Relaxed structures from a DFT study of these cases:
- an As dangling bond (backed by two Ga) with added SH near the interface of Al2O3 on As-terminated GaAs(001)
- an As dangling bond (backed by two Ga) near the interface of Al2O3 on As-terminated GaAs(001)

They can include metastable forms and reference structures, such as a clean host or a free molecule. Learned potentials proposed many of the starting structures, and made any amorphous part.

A periodic cell (Al56As56Ga48H4O78S, charge +2), relaxed in HSE06:
243
Lattice="11.3358 0 0 0 11.3358 0 -0.0883 -0.3394 31.3893" pbc="T T T"
As 9.615 3.454 0.021
As 3.626 3.485 0.261
As 1.101 6.483 0.262
As 7.583 7.351 0.276
As 0.873 0.406 0.38
As 10.356 10.031 0.544
H 0.042 5.433 0.552
As 4.877 10.162 0.737
As 6.582 0.579 0.91
Ga 8.607 5.299 1.352
Ga 11.186 2.53 1.582
Ga 5.408 2.679 1.725
Ga 2.726 5.263 1.666
Ga 0.057 8.071 1.777
Ga 5.926 8.181 1.846
Ga 2.778 11.027 1.863
Ga 8.603 10.938 2.061
As 7.105 3.982 2.954
As 4.268 6.734 2.999
As 1.339 3.844 3.121
As 9.863 6.68 3.084
As 1.468 9.482 3.211
As 4.155 1.167 3.252
As 9.972 1.168 3.254
As 7.169 9.535 3.421
Ga 5.681 5.325 4.442
Ga 8.446 2.579 4.515
Ga 11.298 5.294 4.509
Ga 2.74 2.543 4.641
Ga 2.904 8.068 4.56
Ga 0.033 10.973 4.578
Ga 5.633 11.035 4.612
Ga 8.576 8.04 4.674
As 4.264 3.949 5.945
As 1.434 6.677 5.94
As 1.406 1.049 6.032
As 7.098 1.112 5.957
As 9.888 3.921 5.98
As 7.057 6.674 5.998
As 9.971 9.548 6.001
As 4.249 9.552 5.985
Ga 5.674 2.513 7.34
Ga 11.305 2.481 7.383
Ga 2.849 5.318 7.389
Ga 8.49 5.3 7.412
Ga 0.062 8.123 7.358
Ga 5.677 8.146 7.383
Ga 2.844 10.967 7.408
Ga 8.517 10.993 7.357
As 4.298 1.075 8.767
As 9.919 1.057 8.817
As 1.422 3.886 8.794
As 7.08 3.872 8.81
As 4.255 6.745 8.818
As 9.949 6.736 8.771
As 1.436 9.527 8.808
As 7.104 9.57 8.787
Ga 2.888 2.483 10.166
Ga 8.508 2.48 10.216
Ga 0.006 5.32 10.187
Ga 5.678 5.307 10.184
Ga 2.836 8.14 10.24
Ga 8.535 8.144 10.169
Ga 0.009 10.941 10.184
Ga 5.697 11.001 10.19
As 1.504 1.003 11.533
As 4.261 3.931 11.625
As 9.896 3.949 11.622
As 7.149 6.684 11.583
As 9.925 9.531 11.634
As 4.267 9.59 11.613
As 7.121 1.054 11.65
As 1.42 6.697 11.656
Ga 0.092 2.484 12.792
Ga 5.694 8.098 12.881
Ga 5.731 2.545 12.984
Ga 11.298 8.077 13.04
Ga 8.535 10.954 13.05
Ga 2.843 5.307 13.092
Ga 8.502 5.342 13.137
Ga 2.866 10.985 13.067
As 10.108 1.103 14.257
As 4.3 1.193 14.404
As 1.399 3.769 14.37
As 4.343 6.798 14.432
As 7.054 9.424 14.394
As 1.393 9.487 14.429
As 7.048 3.917 14.56
As 9.94 6.734 14.631
Ga 5.569 10.893 15.645
Ga 8.812 2.608 15.655
Ga 2.877 8.166 15.848
Ga 0.175 11.111 15.772
Ga 2.841 2.5 15.915
Ga 11.28 5.046 15.858
Ga 5.518 5.305 15.988
Ga 8.428 8.151 16.013
As 7.733 0.491 16.579
As 1.987 6.056 16.95
As 9.553 10.162 17.073
As 3.715 10.213 17.161
As 1.897 0.636 17.335
As 10.122 3.58 17.448
As 3.727 4.334 17.391
As 7.04 6.672 17.529
S 6.919 1.604 18.338
H 7.988 2.439 18.406
H 1.557 6.35 18.364
Al 8.705 5.202 18.623
Al 9.919 9.984 19.497
Al 4.175 10.294 19.563
O 9.72 6.123 19.726
Al 6.311 7.429 19.743
O 10.769 8.434 19.869
O 4.972 8.738 20.007
O 8.283 10.266 20.06
O 5.24 0.29 20.206
O 8.204 4.312 20.182
O 2.485 10.33 20.173
O 2.678 1.993 20.331
O 2.131 7.496 20.253
Al 1.085 9.106 20.394
O 0 10.717 20.413
Al 7.196 0.197 20.532
Al 1.43 0.594 20.549
O 5.447 3.283 20.527
O 5.059 6.287 20.476
Al 4.395 1.829 20.67
O 0.218 1.991 20.713
O 0.316 4.645 20.677
Al 3.85 7.571 20.723
O 8.227 1.635 20.833
O 7.68 7.812 20.782
O 2.804 4.697 20.86
Al 1.507 5.914 20.87
Al 9.527 7.468 20.903
Al 7.218 3.129 20.957
Al 1.497 3.286 21.035
Al 9.86 4.799 21.012
Al 4.549 4.739 21.222
Al 9.968 1.717 21.455
Al 7.781 9.195 21.986
O 9.537 8.951 22.113
O 9.674 3.341 22.187
O 9.678 6.13 22.204
O 0.964 9.05 22.167
O 7.179 10.889 22.244
O 1.756 0.627 22.37
O 4.367 1.736 22.427
O 3.682 7.754 22.452
Al 10.869 10.123 22.484
O 10.145 0.411 22.59
O 1.279 6.38 22.571
O 6.969 2.999 22.716
O 4.804 4.601 22.924
O 4.144 10.268 22.924
O 1.452 3.461 22.959
Al 3.399 0.404 23.104
Al 1.999 7.941 23.055
O 6.604 8.482 23.205
Al 4.864 8.81 23.313
Al 5.415 2.63 23.538
Al 8.539 3.107 23.533
Al 1.334 1.817 23.666
Al 1.277 5.081 23.785
Al 7.498 0.244 23.868
Al 9.503 5.98 23.948
O 8.626 1.567 24.291
O 11.159 10.306 24.262
O 5.989 0.972 24.425
O 8.459 4.569 24.441
O 8.728 7.447 24.484
Al 10.036 0.421 24.632
O 2.733 1.144 24.562
O 8.635 10.423 24.626
O -0.048 1.802 24.695
Al 4.56 5.093 24.664
O 11.06 5.402 24.694
O 2.722 5.635 24.652
O 2.02 8.527 24.696
Al 6.678 7.69 24.887
O 4.883 3.351 25.007
O 4.868 8.265 24.98
O 6.248 5.966 25.089
Al 9.088 8.902 25.421
Al 0.745 9.525 25.482
Al 7.468 4.945 25.914
Al 3.434 9.039 25.864
O 4.227 10.621 25.973
Al 5.579 0.393 26.062
Al 2.839 0.567 26.253
O 7.527 8.538 26.306
Al 2.699 6.051 26.447
O 10.698 8.751 26.36
O 1.906 10.353 26.444
O 10.276 0.506 26.549
Al -0.047 1.991 26.497
O 4.124 5.072 26.54
Al 10.785 5.149 26.544
O 8.967 5.669 26.659
Al 4.696 3.414 26.782
O 4.437 1.537 26.885
O 1.696 1.895 26.851
O 6.975 0.08 26.956
O 10.572 3.491 27.002
O 6.521 3.856 26.999
O 1.102 5.632 27.004
O 3.121 7.709 27.004
Al 7.668 8.402 28.031
Al 11.078 8.676 28.181
Al 10.301 0.301 28.323
O 3.724 3.17 28.448
Al 8.807 5.681 28.441
O 7.371 6.735 28.493
Al 1.737 2.384 28.592
Al 6.923 0.151 28.673
O 11.187 1.774 28.694
O 10.527 5.527 28.692
O 1.018 7.63 28.741
O 9.36 8.592 28.662
O 0.172 10.337 28.697
Al 4.431 1.415 28.793
Al 6.785 3.591 28.771
Al 2.937 7.723 28.801
O 8.446 4.051 28.911
O 5.125 -0.222 29.008
O 6.215 1.948 29.02
Al 1.023 5.749 28.95
O 2.649 0.896 29.077
Al 10.529 3.548 29.071
O 2.889 5.909 29.092
O 8.773 -0.004 29.15
O 1.044 3.899 29.164
O 4.815 7.793 29.315
O 7.058 9.537 29.251
O 5.632 4.87 29.439
O 2.938 9.443 29.398
Al 1.742 10.75 29.565
Al 3.877 4.503 29.66
Al 4.764 9.554 29.743
Al 6.079 6.579 29.76
Al 8.747 9.71 30.008
H 6.864 0.418 30.844

A periodic cell (Al56As56Ga48H4O78S, charge +1, net moment 1 μB), relaxed in HSE06:
243
Lattice="11.3358 0 0 0 11.3358 0 -0.0883 -0.3394 31.3893" pbc="T T T"
As 9.623 3.466 0.03
As 3.626 3.501 0.265
As 1.105 6.496 0.255
As 7.571 7.346 0.286
As 0.873 0.405 0.377
H 0.046 5.446 0.546
As 10.349 10.038 0.547
As 4.874 10.165 0.738
As 6.577 0.586 0.907
Ga 8.603 5.305 1.367
Ga 11.185 2.54 1.599
Ga 5.404 2.688 1.732
Ga 2.726 5.278 1.671
Ga 0.057 8.078 1.782
Ga 5.922 8.188 1.859
Ga 2.774 11.034 1.871
Ga 8.598 10.951 2.066
As 7.1 3.99 2.969
As 4.262 6.748 3.018
As 1.341 3.861 3.133
As 9.863 6.693 3.096
As 1.463 9.492 3.223
As 4.151 1.178 3.261
As 9.967 1.177 3.267
As 7.167 9.549 3.432
Ga 8.443 2.592 4.538
Ga 5.679 5.341 4.464
Ga 11.298 5.311 4.53
Ga 2.901 8.085 4.584
Ga 0.032 10.986 4.6
Ga 5.633 11.053 4.631
Ga 2.741 2.559 4.658
Ga 8.578 8.057 4.692
As 7.091 1.133 5.986
As 9.885 3.94 5.999
As 4.26 3.968 5.967
As 1.429 6.697 5.965
As 7.056 6.694 6.016
As 4.247 9.574 6.005
As 9.969 9.564 6.025
As 1.404 1.069 6.05
Ga 5.668 2.54 7.381
Ga 11.303 2.502 7.411
Ga 2.847 5.34 7.42
Ga 8.489 5.321 7.439
Ga 0.059 8.144 7.396
Ga 5.678 8.172 7.41
Ga 2.844 10.992 7.438
Ga 8.516 11.013 7.388
As 4.287 1.103 8.805
As 9.914 1.083 8.844
As 1.417 3.909 8.822
As 7.077 3.906 8.845
As 4.254 6.774 8.84
As 9.942 6.755 8.804
As 1.437 9.556 8.839
As 7.103 9.594 8.817
Ga 2.871 2.51 10.217
Ga 0 5.337 10.229
Ga 5.681 5.354 10.229
Ga 8.532 8.167 10.214
Ga 0.008 10.972 10.223
Ga 5.703 11.037 10.229
Ga 8.5 2.503 10.257
Ga 2.844 8.173 10.277
As 1.476 1.042 11.59
As 4.265 3.964 11.649
As 7.138 6.734 11.644
As 4.276 9.629 11.646
As 7.122 1.083 11.698
As 9.887 3.965 11.663
As 1.419 6.727 11.677
As 9.919 9.568 11.662
Ga 0.04 2.491 12.89
Ga 5.728 2.588 13.035
Ga 5.72 8.188 12.969
Ga 2.843 5.337 13.115
Ga -0.037 8.114 13.064
Ga 2.879 11.032 13.1
Ga 8.539 10.978 13.116
Ga 8.493 5.359 13.181
As 10.065 1.103 14.369
As 4.295 1.238 14.444
As 1.398 3.808 14.394
As 4.331 6.848 14.445
As 1.412 9.525 14.433
As 7.067 9.523 14.5
As 7.061 3.93 14.618
As 9.934 6.768 14.631
Ga 8.715 2.505 15.828
Ga 0.185 11.093 15.827
Ga 5.685 11.098 15.769
Ga 11.265 5.085 15.864
Ga 2.885 8.223 15.875
Ga 2.835 2.547 15.954
Ga 5.502 5.354 15.985
Ga 8.473 8.198 16.055
As 1.961 6.124 16.944
As 7.563 0.685 17.104
As 9.664 10.096 17.117
As 3.755 10.266 17.143
As 1.909 0.658 17.366
As 10.161 3.609 17.438
As 3.704 4.405 17.407
As 7.062 6.684 17.53
H 6.725 3.452 17.588
S 6.293 2.325 18.197
H 1.508 6.414 18.354
Al 8.732 5.192 18.598
Al 9.973 9.89 19.484
Al 4.245 10.294 19.523
O 9.739 6.103 19.717
Al 6.357 7.403 19.757
O 10.837 8.367 19.941
O 5.031 8.745 20.019
O 5.371 0.309 20.144
O 8.218 4.295 20.14
O 8.339 10.142 20.129
O 2.558 10.318 20.172
O 2.704 1.982 20.296
O 2.175 7.49 20.255
Al 1.147 9.087 20.402
O 0.046 10.67 20.405
Al 1.468 0.574 20.483
O 5.08 6.292 20.489
Al 7.243 0.077 20.57
O 8.242 1.541 20.6
Al 4.421 1.833 20.619
O 0.245 1.957 20.646
O 5.372 3.333 20.561
Al 7.176 3.024 20.669
O 0.331 4.626 20.653
Al 3.888 7.586 20.72
Al 1.51 5.91 20.847
O 7.717 7.735 20.825
O 2.806 4.699 20.865
Al 9.57 7.412 20.928
Al 1.511 3.269 20.991
Al 9.862 4.745 20.967
Al 4.542 4.758 21.233
Al 9.972 1.655 21.332
Al 7.839 9.138 21.993
O 9.688 3.258 22.096
O 9.702 6.054 22.198
O 9.589 8.886 22.165
O 1.026 9.052 22.175
O 1.771 0.607 22.325
O 7.211 10.831 22.263
O 4.377 1.694 22.384
Al 10.907 10.107 22.445
O 10.136 0.383 22.523
O 6.981 2.871 22.529
O 3.715 7.729 22.457
O 1.283 6.369 22.557
O 1.46 3.436 22.927
O 4.827 4.568 22.929
O 4.167 10.243 22.93
Al 2.029 7.914 23.048
Al 3.409 0.379 23.069
O 6.633 8.451 23.216
Al 4.896 8.789 23.313
Al 5.438 2.643 23.44
Al 8.509 3.049 23.395
Al 1.339 1.789 23.613
Al 1.28 5.052 23.751
Al 7.506 0.215 23.869
Al 9.499 5.913 23.93
O 8.631 1.548 24.246
O 11.194 10.321 24.227
O 5.996 0.935 24.399
O 8.432 4.492 24.363
O 2.729 1.114 24.532
O 8.737 7.385 24.484
Al 10.044 0.407 24.581
O 2.728 5.6 24.629
O 8.662 10.399 24.622
O -0.038 1.783 24.651
Al 4.575 5.051 24.655
O 11.061 5.346 24.678
O 2.034 8.495 24.693
Al 6.697 7.644 24.884
O 4.956 3.311 24.973
O 4.888 8.231 24.979
O 6.255 5.924 25.083
Al 9.1 8.863 25.391
Al 0.757 9.513 25.447
Al 3.447 9.002 25.849
Al 7.47 4.861 25.857
Al 5.58 0.364 26.026
O 4.227 10.589 25.957
Al 2.84 0.536 26.22
O 7.548 8.504 26.296
O 10.712 8.732 26.326
Al -0.03 1.969 26.438
Al 2.708 6.016 26.42
O 1.906 10.327 26.434
O 10.292 0.498 26.529
O 4.12 5.014 26.512
Al 10.796 5.105 26.521
O 8.961 5.587 26.613
Al 4.718 3.365 26.749
O 1.698 1.86 26.841
O 6.969 0.05 26.934
O 4.436 1.503 26.86
O 10.596 3.449 26.997
O 6.532 3.812 26.988
O 1.112 5.599 26.982
O 3.14 7.669 26.991
Al 7.692 8.38 28.021
Al 11.095 8.662 28.147
Al 10.316 0.291 28.3
O 3.749 3.138 28.437
Al 8.807 5.63 28.393
O 7.4 6.714 28.493
Al 1.722 2.347 28.585
O 10.529 5.502 28.649
O 9.384 8.584 28.643
Al 6.926 0.119 28.651
O 11.199 1.749 28.727
O 1.026 7.605 28.71
O 0.181 10.32 28.683
Al 4.434 1.385 28.769
Al 6.791 3.556 28.758
Al 2.945 7.694 28.785
O 8.456 4.008 28.896
Al 1.029 5.724 28.919
O 5.127 -0.255 28.994
O 6.221 1.912 29.006
O 8.784 -0.012 29.124
O 2.654 0.875 29.077
Al 10.538 3.518 29.065
O 2.897 5.882 29.075
O 1.052 3.88 29.152
O 7.083 9.521 29.236
O 4.825 7.773 29.31
O 5.648 4.849 29.424
O 2.935 9.414 29.393
Al 3.89 4.478 29.64
Al 1.744 10.73 29.563
Al 4.755 9.532 29.744
Al 6.095 6.558 29.754
Al 8.772 9.706 29.984
H 6.86 0.417 30.84

A periodic cell (Al56As56Ga48H4O78S), relaxed in HSE06:
243
Lattice="11.3358 0 0 0 11.3358 0 -0.0883 -0.3394 31.3893" pbc="T T T"
As 9.632 3.466 0.029
As 3.628 3.529 0.266
As 1.112 6.514 0.26
As 7.552 7.326 0.315
As 0.867 0.403 0.378
H 0.046 5.461 0.514
As 10.337 10.04 0.557
As 4.859 10.162 0.742
As 6.557 0.587 0.92
Ga 8.581 5.286 1.382
Ga 11.165 2.535 1.62
Ga 5.377 2.687 1.75
Ga 2.707 5.28 1.687
Ga 0.035 8.069 1.796
Ga 5.895 8.177 1.874
Ga 2.75 11.024 1.886
Ga 8.572 10.947 2.075
As 7.071 3.982 2.995
As 4.228 6.749 3.047
As 1.315 3.862 3.15
As 9.832 6.686 3.112
As 1.428 9.49 3.245
As 4.119 1.174 3.278
As 9.934 1.173 3.287
As 7.135 9.546 3.445
Ga 5.64 5.334 4.492
Ga 8.401 2.579 4.571
Ga 11.26 5.304 4.553
Ga 2.856 8.08 4.616
Ga -0.011 10.98 4.629
Ga 2.701 2.55 4.681
Ga 8.537 8.049 4.712
Ga 5.594 11.044 4.655
As 7.039 1.125 6.021
As 9.839 3.937 6.025
As 4.209 3.963 5.996
As 1.377 6.695 5.997
As 7.009 6.693 6.043
As 4.199 9.573 6.034
As 1.355 1.068 6.078
As 9.917 9.56 6.053
Ga 5.602 2.528 7.42
Ga 11.245 2.495 7.449
Ga -0.004 8.137 7.436
Ga 5.62 8.163 7.446
Ga 8.457 11 7.433
Ga 2.785 5.33 7.458
Ga 8.432 5.312 7.473
Ga 2.788 10.988 7.473
As 9.871 6.752 8.844
As 4.212 1.101 8.853
As 9.85 1.08 8.882
As 1.347 3.907 8.864
As 7.01 3.9 8.874
As 4.188 6.768 8.874
As 1.371 9.556 8.87
As 7.033 9.585 8.862
Ga 2.785 2.503 10.28
Ga 8.419 2.492 10.299
Ga 5.604 5.338 10.271
Ga 11.254 5.33 10.28
Ga 8.45 8.149 10.272
Ga 2.77 8.168 10.315
Ga 5.625 11.028 10.281
Ga 11.278 10.968 10.271
As 1.379 1.047 11.659
As 7.039 1.079 11.743
As 4.191 3.954 11.699
As 9.784 3.965 11.706
As 1.344 6.725 11.712
As 7.046 6.71 11.7
As 4.186 9.624 11.691
As 9.837 9.57 11.696
Ga 11.246 2.489 12.961
Ga 5.62 8.171 13.02
Ga 5.636 2.57 13.109
Ga 11.213 8.111 13.096
Ga 2.76 5.331 13.162
Ga 2.811 11.047 13.166
Ga 8.455 10.973 13.17
Ga 8.368 5.314 13.264
As 1.305 3.803 14.418
As 9.902 1.141 14.461
As 4.245 1.209 14.536
As 4.23 6.843 14.505
As 6.967 9.519 14.522
As 1.294 9.557 14.457
As 9.829 6.762 14.641
As 6.95 3.873 14.742
Ga 11.166 5.093 15.87
Ga 2.76 8.254 15.889
Ga 0.05 11.115 15.858
Ga 5.699 11.105 15.914
Ga 2.742 2.553 16.01
Ga 8.517 2.396 16.081
Ga 5.366 5.321 16.066
Ga 8.382 8.201 16.053
As 1.777 6.226 16.946
As 9.463 10.178 17.136
As 3.684 10.242 17.16
As 1.817 0.631 17.4
As 7.533 0.481 17.466
As 10.126 3.587 17.465
As 3.488 4.453 17.461
As 7.033 6.642 17.533
S 5.074 2.088 17.986
H 5.912 3.13 18.09
H 1.241 6.56 18.317
Al 8.742 5.196 18.605
Al 10.028 9.888 19.459
Al 4.282 10.259 19.525
O 9.786 6.112 19.694
Al 6.408 7.391 19.752
O 10.899 8.369 19.897
O 5.073 8.707 19.993
O 5.4 0.187 20.193
O 8.269 4.318 20.167
O 2.24 7.474 20.236
O 8.43 10.129 20.183
O 2.593 10.303 20.169
Al 4.535 1.857 20.331
O 2.741 1.987 20.275
Al 7.272 0.097 20.406
Al 1.513 0.584 20.434
Al 1.206 9.079 20.383
O 0.082 10.667 20.411
O 5.574 3.353 20.534
O 5.15 6.268 20.491
O 8.255 1.591 20.606
O 0.274 1.963 20.634
O 0.401 4.624 20.634
Al 3.949 7.55 20.705
Al 1.593 5.893 20.822
O 7.775 7.741 20.803
Al 7.306 3.095 20.891
O 2.888 4.682 20.856
Al 9.938 4.757 20.94
Al 9.623 7.423 20.907
Al 1.578 3.253 20.962
Al 4.632 4.721 21.205
Al 10.005 1.661 21.318
Al 7.914 9.209 21.912
O 9.719 3.268 22.097
O 4.471 1.733 22.24
O 9.778 6.061 22.176
O 9.655 8.882 22.15
O 1.076 9.042 22.154
O 7.268 10.887 22.196
O 1.817 0.615 22.287
O 3.784 7.741 22.437
Al 10.964 10.12 22.398
O 10.172 0.394 22.515
O 1.362 6.366 22.532
O 7.063 2.93 22.657
O 1.512 3.441 22.907
O 4.884 4.564 22.91
Al 3.497 0.439 22.953
Al 2.097 7.921 23.017
O 4.18 10.258 22.965
O 6.706 8.496 23.182
Al 4.965 8.819 23.276
Al 5.453 2.635 23.411
Al 8.616 3.062 23.468
Al 1.406 1.788 23.576
Al 1.35 5.053 23.72
Al 7.557 0.23 23.805
Al 9.577 5.94 23.903
O 11.242 10.318 24.193
O 8.692 1.545 24.272
O 6.042 0.936 24.368
O 8.54 4.521 24.397
Al 10.098 0.399 24.549
O 2.828 1.147 24.468
O 8.794 7.392 24.469
O 0.028 1.778 24.62
Al 4.633 5.054 24.631
O 2.788 5.596 24.615
O 8.705 10.41 24.593
O 11.135 5.366 24.656
O 2.087 8.479 24.673
Al 6.76 7.663 24.838
O 4.952 8.24 24.943
O 4.976 3.309 24.953
O 6.32 5.937 25.058
Al 9.152 8.88 25.359
Al 0.814 9.513 25.403
Al 3.511 9.007 25.806
Al 7.538 4.899 25.857
Al 5.639 0.368 25.995
O 4.286 10.591 25.959
Al 2.902 0.544 26.153
O 7.605 8.509 26.277
O 10.767 8.747 26.3
Al 0.032 1.977 26.398
Al 2.759 6.027 26.396
O 1.953 10.35 26.379
O 10.353 0.511 26.511
O 4.178 5.031 26.504
Al 10.854 5.111 26.485
O 9.033 5.618 26.63
Al 4.765 3.374 26.725
O 4.491 1.511 26.841
O 1.758 1.86 26.816
O 7.015 0.06 26.924
O 10.663 3.458 26.968
O 6.585 3.831 26.965
O 1.16 5.615 26.974
O 3.192 7.683 26.968
Al 7.748 8.391 28.002
Al 11.149 8.683 28.114
Al 10.369 0.318 28.277
O 3.789 3.143 28.423
Al 8.867 5.641 28.406
O 7.457 6.729 28.505
Al 6.971 0.128 28.637
Al 1.779 2.358 28.56
O 9.442 8.599 28.624
Al 4.477 1.386 28.74
O 11.254 1.768 28.724
Al 6.833 3.568 28.736
O 10.582 5.492 28.691
O 1.069 7.618 28.689
O 0.226 10.338 28.668
Al 2.985 7.71 28.76
O 8.497 4.017 28.886
Al 1.076 5.736 28.907
O 5.174 -0.248 28.995
O 6.261 1.924 28.989
O 8.837 0.018 29.105
O 2.698 0.888 29.083
Al 10.6 3.532 29.071
O 1.114 3.89 29.143
O 2.939 5.901 29.074
O 7.15 9.537 29.22
O 4.866 7.795 29.293
O 5.684 4.858 29.403
O 2.963 9.428 29.381
Al 3.926 4.486 29.628
Al 1.777 10.75 29.56
Al 6.128 6.569 29.743
Al 4.772 9.547 29.742
Al 8.835 9.738 29.948
H 6.843 0.42 30.854
